Cs2IrOCl5 (space group Cmcm, #63) was studied in r2SCAN+D3(BJ), where its magnetization M equals 0.22 μB/atom.
Within DFT-r2SCAN, Hf6VAs2(10-10) surface (space group P-62m, #189) (slab thickness = 19.1 Å) is found to have an electronic DOS in a window of about ±0.2 eV centered on the Fermi energy of 0.826 states/eV per atom.
Within DFT-r2SCAN, substitutional Te on the As site in In3AlN3As (space group Pm, #6) (sublattice concentration 1/4) is found to have a length of lattice vector a of 5.530 angstrom, a b lattice parameter of 3.561 angstrom, a c-axis lattice parameter of 7.342 angstrom, a ⟨d⟩ from the doped site to its 4 NNs of 2.834 angstrom and a volumetric strain based on volume per atom of 2.987 %.
Sc2Cu5NiGe (space group Cm, #8) was studied in SevenNet-0 (machine-learned potential), where its isotropic aggregate V_S equals 2.004 km s⁻¹ and its Debye temperature Θ_D from the average sound velocity equals 277.1 K.
Within PET-OMat-S (machine-learned potential), substitutional Cl on the Se site (site 1 of 2) in Zn3Se2Te (space group P3m1, #156) (sublattice concentration 1/8) is found to have an energy of substitution of 0.44 eV.
Within AM05, substitutional Na on the Mg site in ordered Mg0.75Hg0.25S (space group P-43m, #215) (sublattice concentration 1/12) (remark: doubtful: it includes the strain energy of another functional's geometry) is found to have an energy of substitution of 2.51 eV.
Substitutional Li on the Ga site in MgLa2Ga2 (space group P4/mbm, #127) (sublattice concentration 1/12) was studied in TM, where its electronic DOS in a window of about ±0.4 eV centered on the Fermi energy equals 1.033 states/eV per atom.
Fe3CoPtNi5 (space group Pm, #6) was studied in DFT-PBEsol, where its electronic DOS in a window of about ±0.4 eV centered on the Fermi energy equals 0.971 states/eV per atom, its spin polarization ratio near the Fermi energy equals -48.22 %, its largest single-site spin moment (m_max) equals 2.696 Bohr magnetons and its mixing enthalpy with respect to P2/m Fe3Pt2Ni5 and P2/m Fe3Co2Ni5 equals 6.408 meV atom⁻¹.
Si substituting for In in Y2Sc3InN6 (space group Pmmm) (1 in 4) was studied in DFT-r2SCAN, where its length of lattice vector a equals 3.314 angstrom, its b lattice parameter equals 4.629 angstrom, its c-axis lattice parameter equals 9.933 angstrom, its ⟨d⟩ from the doped site to its 6 NNs equals 2.195 angstrom and its volumetric strain based on volume per atom equals -0.266 %.
Substitutional Fe on the vanadium site (site 1 of 4) in ordered Zr0.25Ti0.75V2 (space group P3m1, #156) (sublattice concentration 1/24) was studied in DFT-HSE06, where its energy of substitution equals -0.12 eV.
The neutral Zn vacancy in Rh3Zn (space group P63/mmc, #194) (24-atom host supercell, Rh-rich regime) was studied in DFT-HSE06 (remark: doubtful: it includes the strain energy of another functional's geometry), where its defect formation enthalpy ΔH_f equals 2.18 eV.
The (100) surface of K2MgSnTe4 (space group I-42m) (12.8 Å film) was studied in PBEsol+D3(BJ), where its valence band maximum below the vacuum level equals 5.50 eV.
NaLi3N12 (space group C2/m) was studied in B3LYP, where its calculated VBM–CBM gap equals 5.44 eV.
CoNiCu3Al5(110) surface (space group P4mm, #99) (slab thickness = 8.2 Å) was studied in DFT-r2SCAN, where its surface energy γ equals 1.48 J/m².
Within DFT-r2SCAN, a neutral Si vacancy (next to 5 Si, 1 V and 4 W) in VW4Si10 (space group Fmmm) (45-atom cell) is found to have an average outward displacement of the defect's nearest neighbors of -0.013 angstrom and a maximum atomic displacement in the host lattice of 0.146 angstrom.
A neutral C-on-Mo antisite defect in Ta2MoSi2C5 (space group P3m1, #156) (40-atom host supercell) was studied in DFT-HSE06, where its electronic DOS in a window of about ±0.4 eV centered on the Fermi energy equals 0.272 states/eV per atom.
GaBi2(100) surface (space group I4/mmm, #139) (slab thickness = 9.3 Å) was studied in DFT-r2SCAN, where its work function φ equals 4.15 eV.
NbSeI (space group F-43m) was studied in PET-MAD-S 1.6 (machine-learned potential), where its enthalpy of formation equals -0.96 eV per atom.
Within DFT-HSE06, the neutral N vacancy (site 4 of 4) in Ga2AlN2As (space group Pm, #6) (24-atom cell, μ_i = μ_i(pure element)) (remark: doubtful: it includes the strain energy of another functional's geometry) is found to have a defect formation enthalpy ΔH_f of 2.93 eV.
Substitutional Mo on the Ta site in K2TaNbO6 (space group Cm, #8) (sublattice concentration 1/4) was studied in DFT-PBEsol (remark: doubtful), where its net spin magnetisation per cell equals 0.297 Bohr magnetons and its largest single-site spin moment (m_max) equals 0.089 Bohr magnetons.
Within HSEsol, EuPd3(111) surface (space group Pm-3m, #221) (slab thickness = 4.7 Å) is found to have an electronic DOS in a window of about ±0.2 eV centered on the Fermi energy of 0.795 states/eV per atom, a spin polarization ratio near the Fermi energy of 46.46 % and a largest single-site spin moment (m_max) of 6.924 Bohr magnetons.
Within optPBE-vdW, the (10-10) surface of Zr6CuAs2 (space group P-62m) (12.8 Å film) (remark: doubtful: it includes the strain energy of another functional's geometry) is found to have a surface energy γ of 1.68 J/m².
A neutral Y vacancy in Y2ScGaN4 (space group C2/m) (32-atom cell) was studied in r2SCAN+D3(BJ) (remark: doubtful: the moment doesn't fit the electron count, so bands are partly filled on this k-mesh), where its net spin magnetisation per cell equals 2.851 Bohr magnetons and its largest single-site spin moment (m_max) equals 0.644 Bohr magnetons.
Zn substituting for Ga in GaAlTe2 (space group P-6m2) (1 in 8) was studied in DFT-r2SCAN (remark: doubtful: the moment doesn't fit the electron count, so bands are partly filled on this k-mesh), where its net spin magnetisation per cell equals 0.556 Bohr magnetons and its largest single-site spin moment (m_max) equals 0.028 Bohr magnetons.
Substitutional Se on the Te site in Y5Ni2Te (space group Fmmm, #69) (sublattice concentration 1/4) was studied in DFT-HSE06, where its electronic DOS in a window of about ±0.4 eV centered on the Fermi energy equals 0.676 states/eV per atom.
IrAlF6(10-10) surface (space group R-3, #148) (slab thickness = 4.3 Å) was studied in DFT-HSE06, where its average distance from each atom to its closest neighbor equals 1.801 angstrom, its height difference between the highest and lowest nuclei in the film equals 5.409 angstrom and its shortest interatomic contact equals 1.646 angstrom.
The (101) surface of Sc2Cu2Bi (space group P4/mbm) (10.0 Å film) was studied in vdW-DF3-opt2, where its electronic DOS in a window of about ±0.2 eV centered on the Fermi energy equals 0.700 states/eV per atom.
Within DFT-r2SCAN, La2GaTe(11-20) surface (space group R-3m, #166) (slab thickness = 6.5 Å) is found to have a work function φ of 2.72 eV.
A (10-11)-oriented film of VB2 (approximately 8 Å thick, with Ta on the outermost V sites) was studied in DFT-r2SCAN, where its electronic DOS in a window of about ±0.2 eV centered on the Fermi energy equals 0.280 states/eV per atom.
MoCoSi (space group F-43m, #216) was studied in DFT-PBEsol, where its length of lattice vector a equals 5.491 angstrom.
Within SevenNet-0 (machine-learned potential), RuAgF6 (space group P-31c, #163) is found to have an enthalpy of formation of -1.56 eV per atom.
Within r2SCAN+SOC, a 2D slab of Ta3Mo3S5NSe6 (dopants on mutually distant sites) (remark: doubtful: it includes the strain energy of another functional's geometry) is found to have an energy of the pair relative to the two isolated defects of -0.198 eV.